Computed values

Within DFT-r2SCAN, BiCuO2 (R-3m) is found to have a lowest Γ-point phonon frequency excluding acoustic modes (imaginary reported as negative) of 16.24 cm-1.

Within DFT-PBEsol, Al5InNP3As2 (Pm) is found to have a lowest Γ-point phonon frequency excluding acoustic modes (imaginary reported as negative) of 58.14 cm-1.

Within PET-MAD-S 1.6 (machine-learned potential), CdHgSTe (P3m1) ((11-20) biaxial strain, ε_∥ = +1.5%, ε_⊥ = 0) is found to have a lowest Γ-point phonon frequency excluding acoustic modes (imaginary reported as negative) of 29.53 cm-1.

Within DFT-PBEsol, La2NOCl (P3m1) is found to have a lowest Γ-point phonon frequency excluding acoustic modes (imaginary reported as negative) of 108.3 cm-1.